First-principles data

Lu₅Si₃/Si(001) interface by r2SCAN with HSE06 band edges → n-type Schottky barrier height 0.227 eV, p-type Schottky barrier height 0.892 eV
interface between Pt(111) and BaO(110) (rock salt structure) by r2SCAN+rVV10 (remark: this method failed a lab check: a work of adhesion's change between two substrates) → interfacial cleavage energy 1.45 J m⁻², work of adhesion Wad (at most 2γ_metal) 1.45 J m⁻², θc 108 °